* gas-phase reaction P(OEt)3 → PH(OEt)2 + MeCHO: PBE0-D3(BJ) (remark: not checked against measurements) reaction enthalpy at 298 K 136.5 kJ/mol, reaction entropy at 298 K and 1 bar 181 J/(mol K)
* a bilayer of WSSe (S-W-Se from the bottom) on MoSe2 in AbA CaC stacking, sites lettered from the bottom, anions in capitals, strained to a common lattice: rev-vdW-DF2 (remark: not checked against measurements; sensitive to the choice of valence shells) energy relative to AbA BcB stacking 6.18 meV per unit cell, interlayer spacing between the facing atomic planes 3.108 Å
* Ru interstitial in a-HfSiO$_4$, defect charge 0, energetically preferred site of each cell, arithmetic mean over cells: r2SCAN meta-GGA (remark: this method missed its lab check; a learned potential made the glass) distance from Ru to its nearest atom 2.08 Å
* InGaZnO$_4$ in a low-density amorphous state at 5.53 g/cm³, O atom (bonded to 1 Ga and 2 Zn; 3.47 Å from the defect) at interstitial H (charge +1; as a hydroxyl; nearest metals In at 2.5 Å, Zn at 2.6 Å, Zn at 2.8 Å, Ga at 2.9 Å and Zn at 3.2 Å): r2SCAN meta-GGA (remark: such values missed their lab check; a learned potential made the glass) quadrupole coupling C_Q of ¹⁷O 4.61 MHz, field-gradient asymmetry η 0.48
* monoclinic ZrO$_2$, (N$_{O}$ + Al$_{Zr}$) complex, +2 charge state, on the oxygen site with 3 zirconium neighbors between 2.05 and 2.16 Å: r2SCAN meta-GGA Bader charge of O (mean over 2 atoms 1.9 Å from the defect's centre) -0.90 e, Bader charge of O (mean over 2 atoms 2.4 Å from the defect's centre) -1.44 e, Bader charge of Zr (one atom 2.7 Å from the defect's centre) 2.61 e, Bader charge of O (mean over 2 atoms 2.8 Å from the defect's centre) -1.46 e, Bader charge of O (mean over 2 atoms 3.1 Å from the defect's centre) -1.31 e, Bader charge of O (mean over 2 atoms 3.4 Å from the defect's centre) -1.33 e
* bare CoSi2(111), ending in a Si-Co-Si trilayer, surface Co atom (bonded to 7 Si, and to 2 C of the adsorbate; 0.6 Å below the adsorbate-free surface's top heavy atom) beside intact adsorbed C2H2, coverage 0.91 per nm²: PBEsol ΔSCF on r²SCAN+rVV10 geometries (remark: its lab check passed, but had no case like this; its calibration, in a metal, may not carry over) core-level Co 2p3/2 binding energy (from the Fermi level, calibrated to one measured line) 778.57 eV
* aqueous conversion of [WO2(H3SiO4)(OH)(H2O)2] (distorted octahedral, singlet, ligand bound by 1 O, protonated at O ×3) to [WO2(H3SiO4)(OH)(H2O)] (trigonal bipyramidal, singlet, ligand bound by 1 O, protonated at O ×3), balanced by liquid water; ligand, in any protonation state: silicate: ωB97M-V/SMD//B3LYP-D4 with no outer waters (remark: not checked against measurements) standard Gibbs energy change at 25 °C 13.2 kJ/mol
* amorphous SiO2 with 4.1 OH per nm², AlCl3 adsorbed on a full inhibitor layer of (dimethylamino)trimethylsilane (bound by SiMe3(NMe2) + H* → SiC3H9* + C2H7N; 2.8 per nm²), 1.45 nm² cell: r²SCAN+rVV10 (remark: not checked against measurements; one patch of a glass that a learned potential made; the slab has a lower form) molecular adsorption energy (negative if bound) -0.84 eV
* fluorinated α-Al2O3(0001), with 10.2 F per nm², reaction AlCl2* + F* + SiCl4(g) → AlCl3* + SiFCl3(g) at a top Al atom (originally bonded to 3 F and 3 O), in a rebuilt form of the surface, 1.37 nm² cell: RPBE//r²SCAN+rVV10 (remark: not checked against measurements; a state may be metastable; the starting site has a lower form; the surface has many rebuilt forms, and lower ones may exist) reaction energy of the ligand's uptake 0.12 eV
* LaNiPO [P4/nmm, No. 129], cell and coordinates from the r²SCAN meta-GGA: PBEsol + Boltzmann transport with a constant mean free path (remark: the same calculation in r2SCAN missed its lab check; so anisotropic that a polycrystal's value can lie far from the mean; numerically unsure, as it hardly conducts in one direction) apparent carrier density from the size of the mean Hall coefficient at 295 K 28.9 ×10²² cm⁻³
* Cl-covered Ru(0001) (4.0 Cl atoms per nm² on the terrace), etch step *RuO3 + *Cl → RuO3Cl(g) (the Ru is an adatom, and takes Cl from the terrace), 1.01 nm² supercell: r²SCAN+rVV10 (remark: not checked against measurements; a structure isn't fully relaxed; the open-shell product is less sure) desorption energy of the gaseous product (from its lowest adsorbed form found) 5.93 eV
* fluorinated wurtzite ZnO(10-10), with 11.9 F per nm², ligand transfer F* + SiHCl(CH3)2 → H* + SiFCl(CH3)2, which hands H to a top Zn atom (originally bonded to 4 F and 1 O), 1.34 nm² cell: transition-state theory on RPBE//r²SCAN+rVV10 (remark: r2SCAN+rVV10 missed its lab check on barriers; other bonds change too; the surface is metastable, as it has a lower form) log10 of the rate of crossing the barrier in s⁻¹ (from the gas at 1 Torr, per free site, 150 °C) -14.9, log10 of the rate of crossing the barrier in s⁻¹ (from the gas at 1 Torr, per free site, 250 °C) -12.0, log10 of the rate of crossing the barrier in s⁻¹ (from the gas at 1 Torr, per free site, 350 °C) -9.9
* formation of NiHCl(CO)$_3$ from Ni(CO)$_3$ and HCl by gas-phase oxidative addition: ωB97X-D3(BJ) Hirshfeld charge on the Ni in the first reactant -0.04 e, Cl-H distance (reacting bond in the second reactant) 1.28 Å, Cl-H Mayer bond order (reacting bond in the second reactant) 0.99, Hirshfeld charge on the Cl in the second reactant -0.13 e
* rutile-type TiO$_2$ with 1 Be on the Ti sublattice and 2 F on the O sublattice per 8-formula-unit cell, most stable of the configurations tested, unstressed, monoclinic Cm, axes as in ideal rutile with a ≤ b: DFT-LDA (remark: not checked against measurements; undoped rutile TiO2 comes out much too soft; includes local shifts around the defects) mean polar displacement of Ti along a 0.031 Å, mean polar displacement of Ti along b 0.001 Å, mean polar displacement of Ti along c 0.000 Å
* cubic rocksalt (B1) GaN with 16.7% scandium substitution on the cation sublattice, unstressed, disorder represented by a single Ga$_{40}$Sc$_8$N$_{48}$ quasirandom cell: DFT (PBEsol) (remark: the same calculation in r2SCAN+rVV10 missed its lab check) energy relative to the wurtzite phase 566.4 meV per formula unit
* Mo occupying a single Si vacancy 3.5 Å below the δ-Ni$_2$Si(100) surface with Ni termination, shortest axis b, longest axis c: rev-vdW-DF2 (remark: metastable, as a structure with a displaced host atom lies lower) height of Mo above the clean surface's top atoms -3.71 Å, displacement of Mo from the lattice site 0.20 Å, distance from Mo to the nearest Ni 2.41 Å, Bader charge of Mo 0.69 e, largest displacement of a host atom 0.30 Å